Computed values

HSE06-D3(BJ)//r²SCAN+rVV10 run on Si0.5Ge0.5(100)-(2×1), with one F on each dimer atom, etch step (*Ge)SiF3 + *Ge-F → *Ge + *Ge + SiF4(g) (SiF4 leaving, with a neighbour's F; once the site has reacted with 2 F2), at a site where one Si atom starts bonded to F at 1.56, F at 1.59, F at 1.59, Ge at 2.36 Å, 1.22 nm² cell (remark: r2SCAN+rVV10 missed its lab check on barriers; one random arrangement of the alloy) finished: energy barrier = 0.64 eV, reverse activation barrier relative to the adsorbed products = 1.36 eV
LAK on r²SCAN geometries run on amorphous indium-gallium oxide (1:2 In:Ga), Ga atom (bonded to 4 O; 3.79 Å from the defect) at interstitial H (charge -1; as H on metal; nearest metals In at 1.8 Å, In at 2.0 Å, Ga at 2.8 Å, In at 3.0 Å and In at 3.6 Å) (remark: such values missed their lab check; a learned potential made the glass; usually not the lowest form at this charge; includes a lasting rearrangement of the glass) finished: C_Q(⁷¹Ga) = 19.2 MHz
rev-vdW-DF2 run on reaction Ti(CH3CH(CH3)O)4* → Ti(CH3CH(CH3)O)3* + CH3CH(CH3)O* on N/Ti-terminated TiN(100) finished: length of the breaking Ti-O bond in the transition state = 3.66 angstrom, ν‡ (magnitude of the imaginary frequency, fixed slab) = 49 cm-1, net charge on the adsorbate at the saddle point (Bader partitioning) = -0.93 e, ZPE difference between transition state and initial state = -0.05 eV
PBEsol on rescaled r²SCAN geometries run on cubic Al in Fm-3m, suspended 1.28 nm diameter [110]-oriented nanowire, 23 atoms/cell, 300 K, I ∥ wire axis (remark: not checked against measurements) finished: G_ball = 23.9 G₀, G_ballistic/A = 1.41 ×10¹⁵ S/m², ballistic conductance per unit area relative to bulk = 0.969, fraction of bulk conductivity at the same constant scattering time = 0.805
LAK + Landauer transport run on interstitial F at the Σ7 (321)[-111] symmetric tilt grain boundary in CsCl-type NiAl, 3.26 solute atoms per nm² (remark: the same calculation in r2SCAN missed its lab check on pure metals' clean boundaries; the solute changed the boundary's structure; may not be converged) finished: solute-induced increase in specific grain boundary resistance = 0.226 fΩ m², AR = 1.02 fΩ m², average probability of electron reflection = 51.5 %, ballistic Landauer conductance per unit area = 0.5062 ×10¹⁵ S/m²
r²SCAN+rVV10 run on Si(100)-2×1 with the dangling bond of every dimer atom saturated by one Cl, etch step (*Si)2(*SiCl)SiCl + H2O(g) → (*Si)2(*SiCl)Si(OH) + HCl(g) (H2O replacing Cl), supercell cross-section 1.18 nm² finished: ZPE(TS) − ZPE(adsorbed reactant) = -0.01 eV, ZPE(TS) − ZPE(separated reactants) = 0.06 eV, ZPE(adsorbed reactant state) − ZPE(separated reactants) = 0.07 eV, zero-point vibrational energy (ZPVE) correction to the reaction energy, with reactants and products at infinite separation = -0.07 eV
r²SCAN+rVV10 run on a free-standing (100) film of 6 cation layers cut from antipolar orthorhombic (Pbca) ZrO2, indexed on a 10.1 × 5.3 × 5.1 Å cell, with 1 HCl taken up on each face per 27 Å² cell (remark: not checked against measurements) finished: layer-resolved ECoN averaged over both slab faces, cation layer 1 from the surface = 6.3, layer-resolved ECoN averaged over both slab faces, cation layer 2 from the surface = 6.8, layer-resolved ECoN averaged over both slab faces, cation layer 3 from the surface = 6.85
HSE06 (partly with r²SCAN force constants) + T-matrix and Boltzmann transport run on α-Al2O3 in R-3c, La on Al's site, neutral, La relaxed off the site, averaged over directions (remark: the same calculation in r2SCAN missed its lab check; may not be converged in the phonon mesh) finished: κL at 300 K with 1 × 10¹⁷ defects/cm³ = 37.3 W/(m K), phonon thermal conductivity at 300 K and a defect density of 1 × 10¹⁸ cm⁻³ = 37.0 W/(m K), lattice thermal conductivity at 300 K for a defect concentration of 1 × 10¹⁹ cm⁻³ = 34.7 W/(m K), κph (T = 300 K, N_def = 1 × 10²⁰ cm⁻³) = 25.1 W/(m K), lattice thermal conductivity at 300 K for a defect concentration of 1 × 10²¹ cm⁻³ = 11.1 W/(m K)
r²SCAN-D4/SMD//B3LYP-D4 run on aqueous cleavage of the Ge-O bond of GeH(GeH3)2-OH (a cluster model of germanium) by HF with H3O⁺, 3 extra explicit H2O, [preassociated etchant] = 1 M, associative mechanism (remark: this method missed its lab check) finished: Gibbs free energy of the reactant complex relative to the separated reactants at 25 °C = 13.4 kJ/mol, free energy of the adduct intermediate relative to the isolated reactants at 25 °C = 12.8 kJ/mol, Gibbs free energy of the product complex relative to the separated reactants at 25 °C = 1.2 kJ/mol
rev-vdW-DF2 run on dissociation of adsorbed AlH(CH2CHCH2) into adsorbed Al(CH2CHCH2) and H on the Al/Co-terminated CoAl(110) surface (remark: this method missed its lab check) finished: forward barrier Ea,fwd, referenced to the adsorbed reactant = 0.03 eV
r²SCAN-D4/SMD//B3LYP-D4 with no outer waters run on aqueous conversion of [Ti(C2H5O2)(OH)3] (distorted trigonal bipyramidal, singlet, ligand bound by 1 alcohol O and 1 alcohol OH, protonated at coordinated alcohol O) to [Ti(C2H5O2)(OH)3(H2O)] (octahedral, singlet, ligand bound by 1 alcohol O and 1 alcohol OH, protonated at coordinated alcohol O), balanced by liquid water; ligand, in any protonation state: ethylene glycol (remark: not checked against measurements) finished: standard Gibbs free energy change at 25 °C = 13.1 kJ/mol
LAK on r²SCAN geometries run on amorphous In-Ga-Zn oxide (In:Ga:Zn = 1:1:2), O atom (bonded to 1 In, 1 Ga and 1 Zn at 1.83 to 2.12 Å), defect-free, quenched sample 3 (remark: such values missed their lab check; a learned potential made the glass) finished: electric quadrupole coupling constant C_Q of the O-17 nucleus = 5.30 MHz
transition-state theory on HSE06-D3(BJ)//r²SCAN+rVV10 run on amorphous HfO2 with 6.7 OH/nm², reaction Hf(NEtMe)4 → HfC12H32N4(H)* (in which the surface's O-H bond parts, with what it took from the surface in brackets; Hf(NEtMe)4 = tetrakis(ethylmethylamido)hafnium) at a full inhibitor layer of aniline (bound by aniline + OH* → C6H6N* + H2O; 4.2 per nm²), 1.19 nm² slab cell, gas phase at 10 Pa (remark: not checked against measurements; a surface atom is drawn up, over an unknown barrier; an unconfirmed saddle; crowded by its periodic images; one patch of a glass that a learned potential made; with estimated vibrations) finished: log10 of the rate constant from the adsorbed state in s⁻¹ at 250 °C = -11.3
rev-vdW-DF2 run on the reaction MoO(N(CH3)2)* → MoO* + N(CH3)2* on Mo(321) (remark: this method missed its lab check) finished: forward barrier Ea,fwd, referenced to the adsorbed reactant = 0.65 eV
ωB97X-D3(BJ) run on gaseous SiH2Me2, name: dimethylsilane finished: Hirshfeld charge q(Si) = 0.33 e, Hirshfeld net atomic charge of each hydrogen atom bonded only to the central silicon atom = -0.08 e, Hirshfeld group charge of each methyl ligand = -0.08 e
HSE06 (relaxed in HSE06) run on interstitial O in amorphous In-Ga-Zn oxide (In:Ga:Zn = 3:1:2), at a site where it rests at charge 0 as a peroxide ion, with O bonded to Ga at 1.86 Å, In at 2.27 Å, and O bonded to Zn at 2.02 Å, In at 2.32 Å (remark: a learned potential made the glass; not checked against measurements, and a related check on crystals missed; one site in one model) finished: (0/−) acceptor level below the conduction band = 0.05 eV, (−/2−) double acceptor level below the conduction band = 0.97 eV, (0/2−) transition level above the valence band = 1.87 eV, (0/−) acceptor level above the valence band = 2.33 eV, (−/2−) double acceptor level above the valence band = 1.41 eV
r2SCAN run on hydrogen-decorated indium vacancy close to the a-Al2O3/bixbyite-In2O3(001) interface, in the bixbyite In2O3 region, d = 3.7 Å from interface 1 (remark: one site in one model; a metastable level in HSE06; the same calculation in HSE06 missed its lab check) finished: E(+1/0) − EV in bixbyite In2O3 = 0.94 eV, E(0/-1) − EV in bixbyite In2O3 = 0.33 eV, E(-1/-2) − EV in bixbyite In2O3 = 0.64 eV
ωB97M-V/C-PCM//B3LYP-D4 with no outer waters run on [Mn(H2O)6]²⁺ + C2H2N3⁻ = [Mn(C2H2N3)(H2O)5]⁺ + H2O (aqueous), ligand, in any protonation state: 1,2,4-triazole (remark: the same calculation in ωB97M-V/SMD missed its lab check) finished: lg K for complex formation at 25 °C = 10.9
ωB97M-V//ωB97X-D3(BJ) run on gaseous CoCl(tmeda)⁺, cation of: chloro(tetramethylethylenediamine)cobalt finished: spin multiplicity of the ground state = 4
HSE06 on r²SCAN geometries run on amorphous form of InGaZnO4, Zn atom (neighbours O at 1.92, 1.92, 2.09 and 2.32 Å; nearest metal Zn at 2.83 Å; 2.21 Å from the defect) at an O vacancy (charge +1; the missing O was bonded to 1 In, 1 Ga and 2 Zn; nearest metals Ga at 1.9 Å, Zn at 2.2 Å, Zn at 2.3 Å, In at 2.4 Å and Zn at 3.3 Å) (remark: not checked against measurements; a learned potential made the glass; it may ionize in a larger cell; the isotropic part lacks core polarization; this form is never the stable one in HSE06) finished: ⁶⁷Zn isotropic hyperfine parameter A_iso = 34.1 MHz, principal ⁶⁷Zn HFCC (smallest in magnitude) = 28.7 MHz, ⁶⁷Zn hyperfine coupling Ayy (intermediate-magnitude principal value) = 32.2 MHz, largest-magnitude principal component of the zinc-67 hyperfine interaction = 41.2 MHz
PBE0-D3(BJ) run on gas-phase reaction BH2F → BHF + H (remark: not checked against measurements) finished: BDE_298 = 419.6 kJ/mol, reaction entropy at 298 K and 1 bar = 120 J/(mol K)
PBEsol run on cubic Ag in Fm-3m, A-type step on the (111) surface, unreconstructed monolayer-high step modeled by a (557) vicinal slab with 14.1 Å terraces, at the Ag site having 10 neighbors within a radius of 3.44 Å finished: atomic shift from the bulk-truncated position perpendicular to the vicinal plane (positive toward the vacuum) = 0.08 angstrom, mean bond-length relaxation (d − d_bulk)/d_bulk = 0.3 %, occupied d-band center relative to the Fermi level = -4.18 eV
r²SCAN+rVV10 run on hydroxylated anatase-phase TiO2 (001), terminal OH site density 4.7 per nm², reaction OH* + EtSH → SEt* + H2O (surface group's replacement), periodic surface cell, 1.28 nm² finished: transition-state Bader charge of the reacting Ti atom = 2.26 e, transition-state Bader charge of the reacting O atom = -1.22 e, transition-state Bader charge of the reacting S atom = -0.41 e, transition-state Bader charge of the reacting H atom = 0.41 e
HISS + transition-state theory with r²SCAN prefactors run on oxygen vacancy (V_O) in amorphous indium gallium zinc oxide with In:Ga:Zn = 3:2:1, 174-atom model no. 6 (remark: a learned potential made the glass; not checked against measurements; the highest saddle's energy is only estimated) finished: log₁₀(D / cm² s⁻¹) in charge state +2 at 100 °C = -21.6, log₁₀(D / cm² s⁻¹) in charge state +2 at 200 °C = -17.1, log₁₀(D / cm² s⁻¹) in charge state +2 at 300 °C = -14.1, log₁₀(D / cm² s⁻¹) in charge state +2 at 400 °C = -12.0
r²SCAN+rVV10 run on methylated amorphous SiO2 with 2.8 Si-CH3/nm² and 1.4 OH/nm² (model of SiOCH), reaction Mo(CO)6 → Mo(CO)5* + CO, simulation cell cross-section 1.45 nm² (remark: one patch of a glass that a learned potential made; the slab may have a lower form) finished: r(Mo–O) for the bond formed, product structure = 2.44 angstrom
DD-r²SCAN run on diamond-cubic Ge in Fd-3m, Cu on Ge's site, net spin 1 μB at charge 0 and 2 μB at charge -1 (remark: the spin is unsure; depends on the cell's size) finished: mass-weighted structural difference ΔQ = (Σ mi ΔR_i²)^½ between charge states 0 and -1 = 1.78 amu^½ Å, max. atomic displacement, 0/-1 = 0.06 angstrom
binary-encounter-Bethe (BEB) theory on Hartree-Fock orbitals with an ωB97M-V threshold run on gaseous MoCl(CO), name: carbonylchloromolybdenum (remark: not checked against measurements; Hartree-Fock's electronic state may differ from DFT's) finished: total cross section for ionization by electron impact at 70 eV = 10.9 Å², total cross section for ionization by electron impact at 100 eV = 10.7 Å², total cross section for ionization by electron impact at 200 eV = 8.54 Å², total cross section for ionization by electron impact at 500 eV = 5.08 Å², total cross section for ionization by electron impact at 1000 eV = 3.09 Å²
LAK on r²SCAN geometries run on amorphous indium-zinc oxide (1:1 In:Zn), O atom (bonded to 1 In and 2 Zn; 3.94 Å from the defect) at interstitial H (charge -1; as H on metal; nearest metals Zn at 1.7 Å, In at 1.9 Å, Zn at 2.5 Å, Zn at 3.2 Å and In at 3.3 Å) (remark: such values missed their lab check; a learned potential made the glass; usually not the lowest form at this charge) finished: electric quadrupole coupling constant C_Q of the O-17 nucleus = 3.27 MHz
LAK on r²SCAN geometries run on amorphous form of Ga2O3, O atom (bonded to 3 Ga at 1.91 to 1.93 Å), no defects, quench #4 (remark: such values missed their lab check; a learned potential made the glass) finished: electric quadrupole coupling constant C_Q of the O-17 nucleus = 3.41 MHz
transition-state theory on HSE06-D3(BJ)//r²SCAN+rVV10 (no better than guessing on published processes) run on hydrogen-terminated silicon (100) (2×1, one hydrogen per dimer atom) compared to amorphous SiO2 with 4.1 OH groups per square nanometer, initial uptake of MoCl5 after the inhibitor trimethoxy(propyl)silane (100 Pa; a layer with a one-molecule gap in each cell wherever it stays), precursor pressure at the surface 10 Pa (remark: r2SCAN+rVV10 missed its lab check on sticking probabilities; first steps on ideal surfaces, not a film's selectivity; one patch of a glass that a learned potential made; the slab has a lower form; this approach missed its lab check on selectivity; uptake on SiO2 may be too low) finished: base-10 logarithm of the ratio of uptake rates on H-passivated Si versus SiO2 at 250 °C = -1.2, base-10 logarithm of the ratio of uptake rates on H-passivated Si versus SiO2 at 400 °C = -1.0, base-10 logarithm of the ratio of uptake rates on H-passivated Si versus SiO2 at 550 °C = -0.7
harmonic transition-state theory on optB88-vdW//rev-vdW-DF2 run on conversion of surface-bound cyclo[C(CHC)CH(O)CHCHCHCH] to cyclo[C(CHC)CH(O)CHCCHCH] by O adatoms, with OH* as co-product, on Ru(10-11) (remark: the same calculation in rev-vdW-DF2 missed its lab check on barriers) finished: log10 of the forward rate constant in site⁻¹ s⁻¹ at 200 °C and unit coverages = -2.0, log10 of the forward rate constant in site⁻¹ s⁻¹ at 300 °C and unit coverages = 0.6, log10 of the forward rate constant in site⁻¹ s⁻¹ at 400 °C and unit coverages = 2.5, log10 of the reverse reaction rate per site in s⁻¹ at unit coverages and 300 °C = 5.3
ωB97M-V//ωB97X-D3(BJ) run on reactant complex of the gas-phase reaction Al(CH3CH(CH3)O)(CH3)2 + B(OH)(OSiH3)2 → Al(OB(OSiH3)2)(CH3)2 + CH3CH(CH3)OH, singlet; second reactant: a molecular model of boron's hydroxyl; surface modeled: silica (remark: not checked against measurements) finished: H_rel (298 K, separated reactants as zero) = -124.0 kJ/mol